Computed values

double perovskite Sr2CuTeO6, element: Cu | PBEsol+U+V | mean U by linear response: 9.76 eV | mean V to the ligands by linear response: 1.26 eV | d share of the valence-band top by PBEsol+U+V: 2 %
TiV(PO4)2 [C2/m], element: V | PBEsol+U+V | mean U by linear response: 6.31 eV | mean V to the ligands by linear response: 1.23 eV | d share of the valence-band top by PBEsol+U+V: 41 %
monoclinic Ni2V4O9 [Cc], element: V | PBEsol+U+V | mean U by linear response: 6.31 eV | mean V to the ligands by linear response: 1.14 eV | d share of the valence-band top by PBEsol+U+V: 48 %
triclinic LiCr2Mo3O12 [P-1], element: Mo | PBEsol+U+V | mean U by linear response: 4.33 eV | mean V to the ligands by linear response: 1.29 eV | d share of the valence-band top by PBEsol+U+V: 61 %
Fe7Ti5O18 [P1], element: Fe | PBEsol+U+V | mean U by linear response: 7.02 eV | mean V to the ligands by linear response: 0.96 eV | d share of the valence-band top by PBEsol+U+V: 28 %
rhombohedral V3MoO6 [R3], element: Mo | PBEsol+U+V | mean U by linear response: 4.59 eV | mean V to the ligands by linear response: 0.99 eV | d share of the valence-band top by PBEsol+U+V: 61 %